Computed values

Dimethylbis(methylcyclopentadienyl)hafnium adsorbed on a full inhibitor layer of aniline (bound by aniline → C6H6N* + ½ H2; 2.0 per nm²) on bare (110) face of tungsten (in-plane cell area 1.48 nm²) was studied in r2SCAN+rVV10, where its shortest distance from the molecule's C to the surface's W equals 2.75 Å, its height of the precursor's Hf above the undisturbed layer's top heavy atom equals 2.5 Å and its net Bader charge of the adsorbed molecule equals -0.08 e.
aqueous dissociation ([Cu(C<sub>3</sub>H<sub>4</sub>N<sub>2</sub>)(H<sub>2</sub>O)<sub>5</sub>]^2+ = [Cu(C<sub>3</sub>H<sub>4</sub>N<sub>2</sub>)(OH)(H<sub>2</sub>O)<sub>3</sub>]^+ + H<sub>2</sub>O + H^+) (ligand, in any protonation state: pyrazole) was studied in PBE0-D3(BJ)/SMD//B3LYP-D4 with no outer waters and a literature proton hydration energy (remark: the same calculation in ωB97M-V/SMD missed its lab check; the method's mean absolute error on like measurements is 4.1 log units), where its pKa at 25 °C equals 6.2.
A zinc substitutional in C (carbon) (#227) (charge -2, atom: C with 3 C at 1.49 Å and 1 Zn at 1.79 Å, 1.8 Å from the defect) was studied in PBEsol ΔSCF on r2SCAN geometries (remark: such values missed their lab check), where its core-level C 1s binding-energy shift (relative to the perfect crystal) equals -4.10 eV.
CpH adsorbed on bare Ru(0001) (coverage 0.99 per nm², intact) was studied in rev-vdW-DF2 (remark: the same calculation in r2SCAN+rVV10 missed its lab check), where its adsorption energy (negative if bound) equals -2.37 eV.
Within rev-vdW-DF2, the band of the O-H stretch of hydrogen-bonded OH bonded to Si (one mode per cell) on SiO<sub>2</sub> (amorphous, surface OSiMe3: 2.1 nm⁻², surface OH: 2.1 nm⁻²) (1.5 nm² per periodic cell) (remark: not checked against measurements; one small patch, and a learned potential made the glass) is found to have an infrared intensity (per cell, field normal to the surface) of 29 km/mol.
Within LAK on r2SCAN geometries, a Zn atom (neighbours O at 1.90, 1.93, 1.98 and 2.03 Å; nearest metal Ga at 2.99 Å; 2.45 Å from the defect) at interstitial H (charge +1; as a hydroxyl; nearest metals Ga at 2.3 Å, Zn at 2.5 Å, Zn at 2.5 Å, In at 2.6 Å and Zn at 2.7 Å) in a-InGaZnO<sub>4</sub> (remark: such values missed their lab check; a learned potential made the glass) is found to have a quadrupole coupling C_Q of ⁶⁷Zn of 21.1 MHz and a field-gradient asymmetry η of 0.34.
Mo migration by the vacancy mechanism in Cu (Fm-3m) (path: the lowest for long-range travel, on Cu's site, paired with a vacancy of Cu) was studied in PBEsol, where its migration barrier equals 0.93 eV.
Interstitial C in beta-Si3N4 (P63/m) (net spin 1 μB at charge -1 and 0 μB at charge -2, in a metastable form at charge -1) was studied in HSE06 (remark: other motions may carry the capture; such barriers missed their lab check, and real ones can be far lower), where its Marcus capture barrier (electron capture at charge -1) equals 0.37 eV.
Within r2SCAN, InAs (F-43m) (in tension along [111], other stresses relaxed) is found to have a strain energy (at 1% tensile strain) of 0.8 meV/atom, a strain energy (at 2.5% tensile strain) of 5.2 meV/atom, a strain energy (at 5% tensile strain) of 20.3 meV/atom, a strain energy (at 7.5% tensile strain) of 44.5 meV/atom, a strain energy (at 10% tensile strain) of 76.6 meV/atom and a strain energy (at 12.5% tensile strain) of 115.1 meV/atom.
the reaction TiCpCl3(g) + 3/2 [AlI3]2(g) + 9/2 H2(g) → TiAl(s) + AlCp(g) + AlCl3(g) + 9 HI(g) was studied in optB88-vdW//rev-vdW-DF2 (remark: this method missed its lab check, putting depositions too far uphill), where its electronic reaction energy equals 11.98 eV, its reaction free energy with each gas at 1 bar (200 °C) equals 8.69 eV, its reaction free energy with each gas at 1 bar (300 °C) equals 8.09 eV and its reaction free energy with each gas at 1 bar (400 °C) equals 7.50 eV.
an isolated neutral Zn–La atom pair (zero of energy at infinitely separated atoms, lowest electronic state obtained) was studied in scalar-relativistic Hartree-Fock (remark: not checked against measurements), where its interaction energy (1.3 Å apart) equals 53.50 eV, its interaction energy (1.4 Å apart) equals 37.37 eV, its interaction energy (1.5 Å apart) equals 26.46 eV, its interaction energy (1.6 Å apart) equals 19.00 eV, its interaction energy (1.8 Å apart) equals 10.16 eV and its interaction energy (2 Å apart) equals 5.478 eV.
an isolated Mo adatom on Mo(110) with in-surface In at a concentration of 1/4 ML was studied in transition-state theory on PBEsol with r2SCAN+rVV10's prefactor (remark: not checked against measurements; the added element's arrangement is assumed; the prefactor is assumed, and may be tenfold off), where its rate per path of exchange with a surface atom (25 °C) equals 2.9e-24 s⁻¹, its rate per path of exchange with a surface atom (100 °C) equals 7e-17 s⁻¹, its rate per path of exchange with a surface atom (250 °C) equals 1.8e-08 s⁻¹ and its rate per path of exchange with a surface atom (400 °C) equals 0.00084 s⁻¹.